DFT results

| Crystal | System | Functional | Remark | Density [g/cc] | Effective infrared-active mode frequency [cm^-1] |
|---|---|---|---|---|---|
| monoclinic (P21/c) ZrO2 with Si on 6.25% of the cation sites and Ce on 6.25% of the cation sites | stress-free, one quasi-random Zr28Si2Ce2O64 cell | r²SCAN+rVV10 | the monoclinic phase is strongly distorted | 5.747 | 341 |